Computed values

- Cs1 Ge2 H6 Na1 [Pm, no. 6]: DFT (PBEsol) mean electron mass 0.54 m_e
- Ba2CdH6 [P-3m1]: revTPSS mean electron mass 0.37 m_e